First-principles data

- Ni2GeSi (Pmn21): MACE-MPA-0 (machine-learned potential) bulk modulus B_0 148 GPa